Simulation summary

NbAsBr in No. 8 | DFT-PBE (remark: doubtful: the cells may differ in a second way, such as a distortion that only some of them made, so their differences needn't come from the stated change) | density 5.657 g/cm³ | mean distance to the nearest neighbour 2.593 Å | lattice constant a 18.86 Å | lattice constant b 3.379 Å | lattice constant c 7.189 Å | β of the conventional cell 107.8 °
Zn4Se2STe in No. 6 | DFT-PBEsol | density 5.245 g/cm³ | mean distance to the nearest neighbour 2.411 Å | lattice constant a 6.949 Å | lattice constant b 4.021 Å | lattice constant c 6.953 Å | β of the conventional cell 109.3 °
Al3Ga3As3Sb2P in No. 157 | DFT (r2SCAN) | density 4.502 g/cm³ | mean distance to the nearest neighbour 2.452 Å | lattice constant a 7.069 Å | lattice constant c 6.728 Å | mean distance from Sb to its 4 nearest neighbours 2.628 Å | mean distance from P to its 4 nearest neighbours 2.366 Å
Ca6Ge2SO in Fm-3m | DFT-PBE | density 2.905 g/cm³ | mean distance to the nearest neighbour 2.624 Å | lattice constant a 9.973 Å | mean distance from O to its 6 nearest neighbours 2.365 Å | mean distance from S to its 6 nearest neighbours 2.621 Å
β-quartz germanium(IV) oxide in No. 180 | DFT-PBE | density 3.441 g/cm³ | mean distance to the nearest neighbour 1.750 Å | lattice constant a 5.426 Å | lattice constant c 5.941 Å | mean distance from Ge to its 4 nearest neighbours 1.750 Å; vs expt.: GeO2 (phase not stated): density = 4.228 g/cm³ (given as specific gravity)
In3AlP4 in No. 215 | DFT-PBEsol | density 4.279 g/cm³ | mean distance to the nearest neighbour 2.445 Å | lattice constant a 5.771 Å | mean distance from Al to its 4 nearest neighbours 2.389 Å | mean distance from In to its 4 nearest neighbours 2.538 Å
Ti2PbBaO6 in No. 44 | DFT-PBE | density 6.709 g/cm³ | mean distance to the nearest neighbour 2.017 Å | lattice constant a 5.752 Å | lattice constant b 7.868 Å | lattice constant c 5.866 Å | mean distance from Ba to its 12 nearest neighbours 2.871 Å
Hf2ZrCN2 in Pm | DFT-PBEsol | density 11.46 g/cm³ | mean distance to the nearest neighbour 2.256 Å | lattice constant a 5.578 Å | lattice constant b 3.222 Å | lattice constant c 7.874 Å | β of the conventional cell 90.06 °